Calculated properties

| Compound | Symmetry | Case | Method | Remark | Result |
|---|---|---|---|---|---|
| orthorhombic CoCu3Ni3 | Imm2, no. 44 | - | r2SCAN | - | volume 10.9 Å3/atom |
| Cd2ZnTe3 | Cc | I substituting for Te (site 2 of 3), 1 in 18 | HSE06 | - | calculated max. energy gap near E_F 1.603 eV; calculated energy separation between the highest filled and lowest empty states 0.000 eV |
| orthorhombic Fe3Ni | Immm, no. 71 | (010) surface plane, slab thickness = 9.8 Å | r2SCAN | - | WF 4.76 eV |
| monoclinic AlGa4In | C2/m, no. 12 | (100) surface plane, slab thickness = 10.2 Å | PBEsol | - | calculated E_g 0.00 eV |
| Sr2Cu3O5 | Cmmm | - | LDA | - | D(E) averaged from about 0.4 eV below to about 0.4 eV above E_F 0.306 states/eV per atom |
| tetragonal Br2Cl4GeRb2 | I4/mmm, no. 139 | Se dopant on a Cl site (SeCl), substituted fraction x = 1/16 | HSE06 | - | calculated max. energy gap near E_F 1.706 eV; calculated energy separation between the highest filled and lowest empty states 1.706 eV; net spin magnetic moment per cell 1 μB; largest local spin magnetic moment μ_spin 0.538 μB |
| stannite Cu2GeSe4Zn | I-42m, no. 121 | Ta dopant on a Cu site (TaCu), substituted fraction x = 1/8 | WC | - | calculated energy separation between the highest filled and lowest empty states 0.000 eV |
| trigonal AsI6MnTl | P312, no. 149 | (11-20) surface plane, slab thickness = 14.6 Å | GAM | - | electron affinity 4.04 eV |
| cubic CaO3Si perovskite | Pm-3m, no. 221 | Ti dopant on a Ca site (TiCa), substituted fraction x = 1/8 | r2SCAN | - | a 3.566 Å; ⟨d_NN⟩ (dopant site, 12-fold coordination) 2.511 Å; volume change per atom -0.411 % |
| hexagonal Ga3PdRh2Sc3 | P-62m, no. 189 | - | r²SCAN+SOC | - | calculated E_g 0.00 eV |
| triclinic Cl2Se12Y21 | P-1, no. 2 | pair in the middle configuration | r2SCAN | - | shortest Cl···Cl pair distance d_min 5.563 Å |
| orthorhombic InS | Pnnm, no. 58 | Al dopant on a S site (AlS), substituted fraction x = 1/16 | r2SCAN | - | a 3.956 Å; length of lattice vector b 11.61 Å; lattice parameter c 3.954 Å; ⟨d_NN⟩ (dopant site, 3-fold coordination) 2.709 Å; volume change per atom -8.581 % |
| trigonal CdO3Sr2 | P-3m1, no. 164 | (10-10) surface plane, slab thickness = 15.4 Å | LDA | doubtful: the cells may differ in a second way, such as a distortion that only some of them made, so their differences needn't come from the stated change | electron affinity 2.59 eV |
| tetragonal In5S8 | I-4m2, no. 119 | neutral native S interstitial (S_i), 26-atom simulation cell | r2SCAN | - | maximum change in position of a host atom 0.419 Å |
| trigonal MoSe2Te4W2 | P3m1, no. 156 | neutral W monovacancy (VW) (next to 6 Te), 36 atoms per supercell, pure elements as reference | rev-vdW-DF2 | - | E_form 2.12 eV |
| orthorhombic ordered In0.2Ga0.8Sb | Imm2, no. 44 | (100) surface plane, slab thickness = 8.8 Å | PBEsol | - | specific surface energy 0.53 J m⁻² |
| monoclinic Cl2H3Rb5 | C2/m, no. 12 | - | PET-OMAD-S+D3(BJ) (machine-learned potential) | without LO-TO splitting | highest-frequency Γ mode without LO–TO splitting 770 cm⁻¹ |
| brownmillerite Ba2In2O5 | - | Ti dopant on an In site (TiIn) (4-fold site), substituted fraction x = 1/8 | HSE06 | doubtful: it includes the strain energy of another functional's geometry | substitution energy E_sub -4.36 eV |
| monoclinic Se3Ti2 | P21/m, no. 11 | (010) surface plane, slab thickness = 3.5 Å | GAM | doubtful: it includes the strain energy of another functional's geometry | specific surface energy 0.18 J m⁻² |
| tetragonal ordered K0.5Na0.5NbO3 | P4/mmm, no. 123 | - | MN12-SX | - | calculated E_g 3.22 eV |
| orthorhombic La2OSe2 | Cmc21, no. 36 | - | SevenNet-l3i5 (machine-learned potential) | doubtful: it relaxed to a cell whose proportions differ from the given one's by over 8% | K_0 63 GPa |
| TiCuSb | I4/mmm | - | HSE06 | - | calculated E_g 0.00 eV |
| K2LiBO3 | P1 | P substituting for O (site 3 of 3), 1 in 18 | r²SCAN+rVV10 | doubtful: it includes the strain energy of another functional's geometry | substitution energy E_sub 6.08 eV |
| CdPd | - | (110)-cut slab, slab thickness of about 11 Å | LDA | - | calculated E_g 0.00 eV |
| tetragonal CSn2Y4 | I4/mmm, no. 139 | Ga dopant on a Sn site (GaSn), substituted fraction x = 1/10 | PET-MAD-S 1.6 (machine-learned potential) | - | substitution energy E_sub 1.10 eV |
| trigonal Cd2P2Ra | P-3m1, no. 164 | (11-20) surface plane, slab thickness = 4.4 Å | N12-SX | - | ionization potential 3.93 eV |
| PbCdSn2Se4 | Pmmm | - | PBEsol | - | volume 25.8 Å3/atom |
| MgF2 | Pbcn | (010) surface, 11.1 Å film | WC | - | ionization potential 8.30 eV |
| orthorhombic Ba2MgSr6 | Immm, no. 71 | - | PET-MAD-S 1.6 (machine-learned potential) | - | isotropic shear modulus μ (Hill approximation) 6.70 GPa; Hill Young's modulus E_H 17.24 GPa; highest Gamma-point phonon wavenumber of the calculated cell 113.4 cm⁻¹; Ba8Mg–Sr8Mg mixing energy (I4/mmm endmembers as reference) 9.256 meV per atom; Hill-averaged Poisson ratio 0.288; speed of sound (longitudinal, polycrystalline) 2.793 km/s |
| cubic CGa2Ti6 | Fm-3m, no. 225 | (111) surface plane, slab thickness = 4.7 Å | PBEsol+DMFT | - | maximum long-time d-shell magnetic moment in the paramagnetic phase 0.383 μB; max. instantaneous d moment 1.653 μB; mass enhancement m*/m 1.305 |
| monoclinic In5NP4 | Cm, no. 8 | neutral In monovacancy (VIn) (site 2 of 5), 30 atoms per supercell, pure elements as reference | optPBE-vdW | doubtful: it includes the strain energy of another functional's geometry | E_form 3.27 eV |
| tetragonal AuBa2F2Te2 | P-4m2, no. 115 | Sb dopant on a Te site (SbTe), substituted fraction x = 1/8 | HSE06 | doubtful: it includes the strain energy of another functional's geometry | substitution energy E_sub 0.94 eV |